| Crystal | Symmetry | System | Theory | Remark | Result |
|---|---|---|---|---|---|
| hydroxylated monoclinic HfO₂ (1̄11) facet with 2.3 terminal OH and 2.3 μ-OH groups per nm² | - | surface Hf atom (bonded to 6 O, and to O of the adsorbate; 1.8 Å below the adsorbate-free surface's top heavy atom) beside the adsorbed product of the step (O)2Hf(C5H5)(NMe2)* + H2O → (O)2Hf(C5H5)(OH)* + HNMe2 (earlier: HfCp(NMe2)3 binds at O-H and loses NMe2 as HNMe2, then the grafted group loses NMe2 as HNMe2 to another O-H), at a coverage of 0.76/nm² | HSE06 ΔSCF on r2SCAN+rVV10 geometries | its lab check passed, but had no case like this; its calibration, in a metal, may not carry over; the product may have lower forms; less sure for a transition metal in a compound | Hf 4f7/2 BE (vs. E_vac of the adsorbate-free surface, one-point calibration to experiment) 21.42 eV |
| the first intermediate in the aqueous cleavage of the In-O bond of In(OH)2(H2O)-OIn(OH)2(H2O) (a cluster model of In2O3) by HF2⁻ | - | 3 further explicit waters, etchant at 1 mol/L, a path on which the metal first binds the new group; at this point: with the bond whole and a new group other than water on the metal | ωB97M-V/SMD//B3LYP-D4 | - | In-O WBO (bond to leaving group) 0.37; IAO-derived charge of the indium center 1.60 e; intrinsic atomic orbital (IAO) charge of the departing oxygen -0.91 e; Wiberg bond index (WBI) for the new In-F bond 0.37 |
| fluorinated silica glass (SiOF) at 7 at.% F (simulated as Si₃₆F₈O₆₈) | - | reaction Si-O + HCl → Si-Cl + H-O of one molecule with one Si-O bond, state: before adding the molecule, site: one bond picked for low E_TS, r = 1.63 Å, attacked Si coordination: 4 O, leaving O coordination: 2 Si at 132° to the bond | r2SCAN+rVV10 | the glass is a bond-switching model | attacked-Si Bader charge 3.28 e; Bader charge on the leaving O atom -1.62 e |
| amorphous 2:1:1 indium-gallium-zinc oxide | - | In atom (neighbours O at 2.07, 2.09, 2.20, 2.23, 2.26 and 2.30 Å; nearest metal In at 3.17 Å; 2.73 Å from the defect) at interstitial H (charge 0; as H on metal; nearest metals Zn at 1.7 Å, In at 2.5 Å, Ga at 2.6 Å, In at 2.7 Å and In at 2.7 Å) | r2SCAN | a learned potential made the glass; this method's Ga and In couplings were 30 to 70% too small in two measured radicals; the isotropic part lacks core polarization; this form is never the stable one in HSE06 | ¹¹⁵In Fermi contact hyperfine coupling -44.6 MHz; ¹¹⁵In hyperfine interaction along the principal axis of weakest coupling -43.5 MHz; intermediate-magnitude principal value of the ¹¹⁵In hyperfine tensor -44.8 MHz; largest-magnitude eigenvalue of the In-115 hyperfine matrix -45.5 MHz |
| Si-rich a-SiN:H with 13 at.% H (Si₅₂N₅₆H₁₆ model) | - | reaction Si-N + H2 → Si-H + H-N of one molecule with one Si-N bond, at one 1.79 Å bond picked for a low product, with the attacked Si bonded to 3 N and 1 Si, and the leaving N to 3 Si at angles of 111° and 128° to the bond | rev-vdW-DF2 on r2SCAN+rVV10 geometries | barely checked against measurements; the glass is a bond-switching model; probably about 0.2 eV too low, to judge by coupled cluster on molecules | E(TS) − E(free molecule) − E(empty glass) 1.84 eV; activation energy E_a from the lowest-energy pre-reaction state at the bond 1.67 eV |
| HfZrO₄ (HZO) | Pc | La dopant on a Zr site (La_Zr), polar orthorhombic phase, Hf and Zr in alternate (001) planes, charge -1, atom: Zr with 7 O at 1.98 to 2.30 Å, 3.8 Å from the defect | PBEsol ΔSCF on r2SCAN geometries | such values missed their lab check, which had only other elements | Zr 3d core-electron binding energy shift (ΔCEBE) relative to the pristine lattice -0.27 eV |
| gaseous AsH2(NHMe) | - | name: (methylamino)arsine | CCSD(T)//ωB97X-D3(BJ) | not checked against measurements | vertical IP 9.21 eV; adiabatic IP 8.30 eV |
| gas-phase reaction [GaH2(OiPr)]2 → 2 GaH2(OiPr) | - | - | a collision-limit estimate on CCSD(T)//PBE0-D3(BJ) | not checked against measurements | upper bound on log10(k∞/s⁻¹) at 200 °C -1.4; upper bound on log10(k∞/s⁻¹) at 300 °C 2.4; upper bound on log10(k∞/s⁻¹) at 400 °C 5.1 |
| gas-phase reaction Zn(OiPr)2 + H2O → Zn(OH)(OiPr) + iPrOH | - | - | r2SCAN-D4//PBE0-D3(BJ) | not checked against measurements; the saddle lies below the separated products; the reactants first form a complex; the barrier from the reactants' complex may be much higher | one-step barrier height in enthalpy at 298 K with respect to the free reactants -29.6 kJ/mol |
| tetragonal (P42/nmc) Hf₀.₅Zr₀.₅O₂:La with La at a cation-site fraction of 6.25% and compensating V_O at an O-site fraction of 1.56% | - | coherent with the (111) plane of the polar phase at 0% biaxial strain, in its own most stable orientation, one SQS supercell (Hf₁₅Zr₁₅La₂O₆₃) | r2SCAN+rVV10 | the tetragonal cell is distorted, and is tetragonal only on average | effective coordination number around O 3.3; d_mean(O), bond length 2.151 Å |
| C | Fd-3m | As on C's site next to a vacancy of C, in its lowest form at each charge | DD-r2SCAN | - | lowest principal value of the force dipole tensor at defect charge q = 0 (positive when it dilates the crystal) -18.0 eV; intermediate eigenvalue of the elastic dipole tensor in charge state 0 (positive for lattice expansion) 28.6 eV; maximum eigenvalue of the elastic dipole tensor P_ij for q = 0 (positive = expansive) 33.8 eV |
| amorphous TiO₂ surface with an OH density of 4.1 nm⁻² | - | reaction C4H12NSi* + H2 → C4H13NSi + H* at a full inhibitor layer of bis(dimethylamino)dimethylsilane (bound by SiMe2(NMe2)2 + H* → SiC4H12N* + C2H7N; 2.0 per nm²), 1.46 nm² supercell | HSE06-D3(BJ)//r2SCAN+rVV10 | r2SCAN+rVV10 missed its lab check on layers' densities and losses; one patch of a glass that a learned potential made; the saddle covers only part of the step | activation energy from the adsorbed state 2.07 eV; transition-state level, with the zero of energy at the separated reactants 1.98 eV |
| θ-CuAl₂ with Cl substituted on Al sites at the (112)[11̄0] symmetric tilt grain boundary | - | solute on the roomiest Al site, 0.83 nm² of boundary per solute atom | r2SCAN | not checked against measurements; the solute relaxes over 1 Å off that site | segregation energy from substitutional solution in the CuAl₂ bulk (negative when the solute is bound) -0.86 eV |
| gas-phase DEA reaction MoCl₅(OH) + e⁻ → MoCl₄(OH) + Cl⁻ | - | - | r2SCAN-D4//ωB97X-D3(BJ) | not checked against measurements | thermodynamic energy threshold E_thr at 0 K -1.93 eV |
| decomposition of surface-bound CH₃C(CH₃)O to surface-bound CH₃C(CH₂)O and hydrogen adatom on Mo(110) | - | - | harmonic transition-state theory on r2SCAN+rVV10//rev-vdW-DF2 | the same calculation in rev-vdW-DF2 missed its lab check on barriers | log10(k_f/s⁻¹) at 200 °C 9.6; log10(k_f/s⁻¹) at 300 °C 10.2; log10(k_f/s⁻¹) at 400 °C 10.6; log10 of the reverse rate constant in s⁻¹ at 300 °C, per site at unit coverages 3.1; log10 of the probability of reaction per surface impingement from the gas at 300 °C 0.0 |
| monoclinic zirconia | - | Co dopant on a Zr site (Co_Zr), minimum-energy configuration at every charge state | HSE06 | the supercell may bias an open shell's anisotropy; not checked against measurements | ε(-1/-2) − E_VBM at ΔV/V = -1.5% (hydrostatic) 2.177 eV; ε(-1/-2) − E_VBM at ΔV/V = +1.5% (hydrostatic) 2.035 eV; thermodynamic transition level ε(-1/-2) relative to the valence band maximum under -2% biaxial strain in the (001) plane 2.418 eV; thermodynamic transition level ε(-1/-2) relative to the valence band maximum under +2% biaxial strain in the (001) plane 1.858 eV; defect level E(-1/-2) − E_v, uniaxially stressed along [100] to -1% strain 2.171 eV; defect level E(-1/-2) − E_v, uniaxially stressed along [100] to +1% strain 2.023 eV |
| tetragonal barium titanate | - | Sn dopant on a Ba site (Sn_Ba) | r2SCAN | the perfect host is probably unstable at 0 K | no. of unpaired e⁻ (charge +2) 0.0; no. of unpaired e⁻ (charge +1) 1; no. of unpaired e⁻ (charge 0) 0.0; μ_Sn in the PAW sphere at defect charge state q = +1 0.40 μB |
| methylated amorphous SiO₂ with 2.8 Si-CH₃/nm² and 1.4 OH/nm² (model of SiOCH) | - | reaction O-H* + Hf(NMe2)4 → O-Hf(NMe2)3* + HNMe2 (Hf(NMe2)4 = tetrakis(dimethylamido)hafnium) at a full inhibitor layer of (dimethylamino)trimethylsilane (bound by SiMe3(NMe2) + H* → SiC3H9* + C2H7N; 0.7 per nm²), 1.45 nm² supercell | HSE06-D3(BJ)//r2SCAN+rVV10 | not checked against measurements; one patch of a glass that a learned potential made; the slab may have a lower form | reaction energy to the adsorbed products, relative to the separated reactants -1.59 eV; overall reaction energy, separated reactants to separated products -1.06 eV |
| reduced-density amorphous InGaZnO₄ (ρ = 4.75 g cm⁻³) | - | In atom (bonded to 5 O; 2.49 Å from the defect) at an O vacancy holding two H (charge +2; as one H on metal and a hydroxyl; the missing O was bonded to 2 In, 1 Ga and 1 Zn; nearest metals Ga at 1.9 Å, In at 2.2 Å, In at 2.6 Å, Zn at 2.6 Å and Zn at 3.5 Å) | HSE06 on r2SCAN geometries | such values missed their lab check, which had only other elements; a learned potential made the glass | ¹¹⁵In quadrupolar coupling constant C_Q 198 MHz |
| Si(111), with one H on each top Si atom | - | etch step (*Si)3Si• + CH2F2(g) → (*Si)3SiF + CH2F(g) (the dangling bond taking F from CH2F2), 1.15 nm² cell | HSE06-D3(BJ)//r2SCAN+rVV10 | its k-points omit Γ, so the gap may be too wide | lowest unoccupied eigenvalue of the reacted slab, referenced to the vacuum level, with no gas-phase products present -3.66 eV |
| Ni-substituted C54-TiSi₂(111) (Si-terminated, one Si → Ni, site depth 0.6 Å) | - | Ni relaxes to an off-site position, axes chosen so that a < b < c | r2SCAN+rVV10 on rescaled rev-vdW-DF2 geometries | the same calculation in rev-vdW-DF2 missed its lab check on pure metals; the clean surface is partly reconstructed | substitutional formation energy referenced to ferromagnetic solid Ni and to solid Si 0.30 eV; segregation energy relative to the equivalent site 4.4 Å below the surface (negative if this site is favored) -0.41 eV |
| gas-phase ion-pair formation e⁻ + SiMeI → SiMe⁺ + I⁻ + e⁻ | - | - | PBE0-D3(BJ)//ωB97X-D3(BJ) | not checked against measurements | thermodynamic energy threshold E_thr at 0 K 7.24 eV |
| gas-phase reaction Rh(allyl)(CO)3 → Rh(allyl)(CO)2 + CO | - | - | r2SCAN-D4//PBE0-D3(BJ) | not checked against measurements | bond dissociation enthalpy at 298 K 62.4 kJ/mol |
| CCHCHCHC(ads) → CCHCHCC(ads) + H(ads) on RhAl(110) with mixed Al/Rh termination | - | - | optB88-vdW//rev-vdW-DF2 | not checked against measurements | reaction energy at infinite separation of the adsorbed species 0.52 eV |